Calculated properties

formula  symmetry  case  functional  remark  smallest-magnitude principal value of the ⁹¹Zr hyperfine tensor [MHz]  ⁹¹Zr hyperfine interaction tensor eigenvalue of second-largest magnitude [MHz]  zirconium-91 principal hyperfine coupling (largest in magnitude) [MHz]
HfZrO4  Pc  C on O's site, polar orthorhombic phase, Hf and Zr in alternate (001) planes, charge -1, spin 1/2, on the O site with 2 Hf and 2 Zr at a mean 2.19 Å, about C1 symmetry, nucleus: Zr with 6 O at 2.04 to 2.32 Å and 1 C at 2.19 Å, 2.19 Å from the atom with the most spin  hybrid DFT (HSE06)  this charge is never the stable one; the isotropic part is numerically unsure by about 3 MHz; the isotropic part lacks core polarization  -32.4  -37.2  -61.2
monoclinic O₂Zr  -  La_Zr center, charge +1, spin 1, about C1 symmetry, nucleus: Zr with 7 O at 2.05 to 2.21 Å, 2.05 Å from the atom with the most spin  hybrid DFT (HSE06)  a lower, rearranged state exists; the isotropic part is numerically unsure by about 3 MHz; the isotropic part lacks core polarization  6.16  7.21  7.31